{"compound": "K3MgCdBiO6", "space_group": "C2", "system": "on the lattice of K3MgCoBiO6", "method": "DFT (PBEsol)", "remark": "without LO-TO splitting", "highest-frequency Γ mode without LO–TO splitting [cm⁻¹]": 541}
{"compound": "In3AlSe6", "space_group": "R3", "system": "-0.75% biaxial strain in the (0001) plane", "method": "DFT (PBEsol)", "remark": "without LO-TO splitting", "highest-frequency Γ mode without LO–TO splitting [cm⁻¹]": 270}